Simulation summary

crystal, space group, theory, result
Ho2CuB4O10, P2_1/c, r2SCAN+U, avg. Bader vol. (Ho) 12.5 Å3; avg. Bader vol. (Cu) 8.9 Å3; avg. Bader vol. (B) 1.2 Å3; avg. Bader vol. (O) 11.4 Å3
Fr2SnTeSe2, C2/m, r2SCAN+rVV10, avg. Bader vol. (Fr) 45.9 Å3; avg. Bader vol. (Sn) 23.0 Å3; avg. Bader vol. (Te) 55.6 Å3; avg. Bader vol. (Se) 43.5 Å3
Ba2AgIn3Ga4 intermetallic, P-4m2, r²SCAN, avg. Bader vol. (Ba) 27.9 Å3; avg. Bader vol. (Ag) 25.0 Å3; avg. Bader vol. (In) 26.7 Å3; avg. Bader vol. (Ga) 23.5 Å3
EuB4O7, Pmn2_1, r²SCAN, avg. Bader vol. (Eu) 17.0 Å3; avg. Bader vol. (B) 1.2 Å3; avg. Bader vol. (O) 11.3 Å3
Y12Co6Pt intermetallic, Im-3, r²SCAN, avg. Bader vol. (Y) 19.4 Å3; avg. Bader vol. (Co) 25.2 Å3; avg. Bader vol. (Pt) 43.8 Å3
RhPt2Al4 intermetallic, R-3m, r²SCAN, avg. Bader vol. (Rh) 19.7 Å3; avg. Bader vol. (Pt) 31.6 Å3; avg. Bader vol. (Al) 5.7 Å3
NbMo2B4 (niobium molybdenum boride), Immm, r²SCAN, avg. Bader vol. (Nb) 10.9 Å3; avg. Bader vol. (Mo) 12.8 Å3; avg. Bader vol. (B) 8.1 Å3
La4Bi2Te (lanthanum bismuth telluride), I-42d, r2SCAN+rVV10, avg. Bader vol. (La) 26.5 Å3; avg. Bader vol. (Bi) 43.0 Å3; avg. Bader vol. (Te) 40.1 Å3
Ni2RhPt6 intermetallic, C2/m, r²SCAN, avg. Bader vol. (Ni) 10.3 Å3; avg. Bader vol. (Rh) 14.0 Å3; avg. Bader vol. (Pt) 15.9 Å3
TaNbCAs, P-6m2, r²SCAN, avg. Bader vol. (Ta) 12.5 Å3; avg. Bader vol. (Nb) 12.5 Å3; avg. Bader vol. (C) 11.9 Å3; avg. Bader vol. (As) 20.3 Å3
Cr2AlB2 MAB phase, -, r²SCAN, avg. Bader vol. (Cr) 10.7 Å3; avg. Bader vol. (Al) 7.1 Å3; avg. Bader vol. (B) 9.2 Å3
Ta4C2SbP, P-6m2, r²SCAN, avg. Bader vol. (Ta) 12.7 Å3; avg. Bader vol. (C) 11.8 Å3; avg. Bader vol. (Sb) 24.0 Å3; avg. Bader vol. (P) 18.4 Å3
Nb2SnC, C2/m, r²SCAN, avg. Bader vol. (Nb) 14.2 Å3; avg. Bader vol. (Sn) 24.5 Å3; avg. Bader vol. (C) 11.5 Å3
VCrC (vanadium chromium carbide), P2_12_12, r²SCAN, avg. Bader vol. (V) 9.8 Å3; avg. Bader vol. (Cr) 10.5 Å3; avg. Bader vol. (C) 10.3 Å3
Hf2VMn3 intermetallic, R-3m, r²SCAN, avg. Bader vol. (Hf) 15.8 Å3; avg. Bader vol. (V) 13.9 Å3; avg. Bader vol. (Mn) 16.4 Å3
BaCa6O(AsO4)4, R-3m, r²SCAN, avg. Bader vol. (Ba) 25.1 Å3; avg. Bader vol. (Ca) 11.9 Å3; avg. Bader vol. (As) 7.7 Å3; avg. Bader vol. (O) 15.7 Å3